DFT results

1. monoclinic CuNiV2 (P2/m): r²SCAN density 7.69 g/cm³, energy above competing phases 51 meV/atom, cohesive energy 4.56 eV/atom, states at Fermi level 0.73 per eV per atom
2. cubic Fe3VScLu (P2_13): PBEsol+DMFT at 600 K with a fixed double counting, paramagnetic paramagnet's gap by DMFT 0.0 eV, mass enhancement by DMFT 1.97, electronic heat capacity coefficient γ by DMFT, per formula unit 56.9 mJ/(mol K²), largest instantaneous local moment along one axis by DMFT 2.05 μB, paramagnet's largest lasting local moment along one axis by DMFT 0.91 μB